Simulation summary

| Crystal | Symmetry | Case | Functional | Remark | Result |
|---|---|---|---|---|---|
| TaWS3Te | - | Bi substituting for Te in a sheet, 1 in 6 | mBEEF | doubtful | workfunction 6.0 eV |
| tetragonal PtAuAl₄ | #123 | lead replacing aluminum, site fraction 1/16 | SCAN | - | density of electronic states g(E) within roughly 0.4 eV on either side of the Fermi level 0.345 states/eV per atom |
| Hf2Ta2Se7Te | Pm | neutral Ta vacancy (site 2 of 2), 24-atom cell | HISS | - | density of electronic states g(E) within roughly 0.4 eV on either side of the Fermi level 0.220 states/eV per atom |
| InAl2As2Sb | P3m1 | S substituting for As (site 3 of 4), 1 in 12 | r²SCAN | - | substitution energy E_sub 0.4 eV |
| monoclinic Cs₂Tl₃Cl₅(100) surface | #12 | 6.7 Å slab | r2SCAN+SOC | doubtful: it includes the strain energy of another functional's geometry | surface energy γ 0.2 J/m² |
| triclinic La₃Ag₃In(001) surface | #2 | 14.6 Å slab | SevenNet-0 (machine-learned potential) | - | surface energy γ 0.6 J/m² |
| monoclinic YHf₅N₆ | #12 | neutral nitrogen-site vacancy (site 2 of 2), 36 atoms per supercell, pure elements as reference | PET-OMat-S (machine-learned potential) | - | defect formation enthalpy ΔHf 3.6 eV |
| rhombohedral Sc₃MnNi₆Cu₆ | #146 | - | r²SCAN | - | calculated density 7.310 g/cc; avg. NN distance rNN 2.436 Å; lattice parameter a 7.020 Å; c-axis lattice parameter 14.74 Å; average distance d_avg from Sc to the 12 nearest atoms 2.706 Å; average distance d_avg from Mn to the 12 nearest atoms 2.611 Å |